Computed values

V4I5Br3 (space group Cm); r²SCAN+D3(BJ) (remark: not the ground state); net magnetic moment μ 1.00 Bohr magnetons per atom
In3V4 (space group P6/mmm); MACE-MPA-0 (machine-learned potential) (remark: not the ground state; without LO-TO splitting); highest-frequency Γ mode without LO–TO splitting 256 cm⁻¹
RhMoNb2 (space group Fm-3m); r2SCAN meta-GGA; ρ 9.812 g/cm³; average distance from each atom to its closest neighbor 2.765 Å; a 6.386 Å; average distance from the Rh site to its 8 nearest neighbors 2.765 Å
PbTl2HgCl4 (space group C2/m), biaxially strained by -2% in the (100) plane; r²SCAN0; calculated energy gap 3.25 eV
YZrPSe (space group R3m); r2SCAN meta-GGA; ρ 5.601 g/cm³; average distance from each atom to its closest neighbor 2.690 Å; a 3.831 Å; c-axis length 20.30 Å; average distance from the Y site to its 6 nearest neighbors 2.863 Å
PdKRbBr4 (space group Pmmm), +3.38% shear deformation between [001] and [100]; rSCAN; total energy per atom referenced to zero strain 0.858 meV atom⁻¹; shear stress 0.227 GPa
Rb2Na2SSe (space group P4mm); PET-OMat-S (machine-learned potential); V/N 34.3 Å^3/atom
Sn2Ge3SeTe4 (space group R3m); HSE06 hybrid DFT; calculated energy gap 0.55 eV
Ca2H2O2ClBr (space group P3m1), on the lattice of Pb2H2O2ClBr; DFT (PBEsol); lowest zone-center optical phonon frequency (negative if imaginary) 44.49 cm⁻¹; mean clamped-ion dielectric constant 2.951; direction-averaged n(0) 1.718; n_e − n_o -0.025
ordered Mg0.75Zn0.25O (space group R-3m), uniaxial strain ε = -1% along [0001]; r2SCAN meta-GGA; a 2.989 Å; c-axis length 28.89 Å; ρ 4.510 g/cm³; average distance from each atom to its closest neighbor 2.096 Å; smallest first-neighbour distance of oxygen 2.085 Å; longest center-to-vertex distance in the O coordination polyhedron 2.130 Å
ZrYSb (space group P4/nmm); DFT (PBEsol); V/N 24.6 Å^3/atom
Pt3ZrMg2 (space group P4/mmm), at the lattice parameters of Mg2TaPt3; r2SCAN meta-GGA; near-Fermi-level density of states (DOS, window half-width ≈ 0.2 eV) 0.369 states/eV per atom; Drude ħω_p (rms average over x, y and z) 5.827 eV; ab-plane unscreened plasma frequency 5.767 eV; c-axis Drude plasma frequency 5.944 eV; bulk resistivity × MFP, directional mean 12.15 10⁻¹⁶ Ω m²; in-plane ρλ product 12.04 10⁻¹⁶ Ω m²
HfMnFe6Al4 (space group C2/m); r2SCAN meta-GGA (remark: doubtful: it relaxed to a cell whose proportions differ from the given one's by over 8%); Poisson's ratio (Voigt–Reuss–Hill average) 0.269; isotropic aggregate V_P 5.299 km s⁻¹; shear sound speed (polycrystalline) 2.981 km s⁻¹; elastic-constant Debye temperature T_D 417.4 K
ZnBe2MgSeS3 (space group Cm); PET-OMat-S (machine-learned potential); G_Hill 36.09 GPa; E_VRH 92.51 GPa; maximum zone-centre vibrational frequency of the computational cell 534.7 cm⁻¹; energy relative to the composition-weighted average of MgBe2ZnSe4 and MgBe2ZnS4 in their P-42m forms 8.403 meV atom⁻¹; Poisson's ratio (Voigt–Reuss–Hill average) 0.282; isotropic aggregate V_P 6.133 km s⁻¹
CsSbCl6 (space group R-3), +2.4% biaxial strain in the (0001) plane, other dimensions held; r2SCAN meta-GGA; total energy per atom referenced to zero strain 2.043 meV atom⁻¹; average in-plane stress (tensile positive) 0.398 GPa
Ru2ZnP (space group P4/mmm); rev-vdW-DF2; lowest zone-center optical phonon frequency (negative if imaginary) 73.91 cm⁻¹
Al6Pt3NbTa2 (space group Cmmm); HSE06 hybrid DFT; V/N 15.5 Å^3/atom
GaAl3PSb3 (space group R3m); DFT-LDA; near-Fermi-level density of states (DOS, window half-width ≈ 0.2 eV) 0.040 states/eV per atom
Pb2Co2ScCa (space group P-3m1); PET-OMat-S (machine-learned potential) (remark: without LO-TO splitting); highest-frequency Γ mode without LO–TO splitting 219 cm⁻¹
orthorhombic-I ZrO2 (space group Pbca); r2SCAN meta-GGA; mean clamped-ion dielectric constant 5.082; direction-averaged n(0) 2.254 [experimental value: ZrO2 (phase not stated): electronic permittivity = 4.8 (from refractive index squared), refractive index = 2.13]
ZnCuCa4 (space group P4/mmm); r2SCAN meta-GGA; near-Fermi-level density of states (DOS, window half-width ≈ 0.2 eV) 0.908 states/eV per atom; Drude ħω_p (rms average over x, y and z) 4.392 eV; ab-plane unscreened plasma frequency 4.296 eV; c-axis Drude plasma frequency 4.579 eV; bulk resistivity × MFP, directional mean 14.83 10⁻¹⁶ Ω m²; in-plane ρλ product 15.04 10⁻¹⁶ Ω m²
Sr4Sb2O (space group I4mm), +1% uniaxial strain along [001]; SevenNet-0+D3(BJ) (machine-learned potential) (remark: doubtful); V/N 29.9 Å^3/atom
Ti3In (space group I4/mmm); DFT (PBEsol); near-Fermi-level density of states (DOS, window half-width ≈ 0.2 eV) 0.955 states/eV per atom; average band velocity magnitude at E_F 2.397 10⁵ m/s
Pd5Sn (space group R32), on the lattice of Au5Sn; mBEEF; near-Fermi-level density of states (DOS, window half-width ≈ 0.2 eV) 0.771 states/eV per atom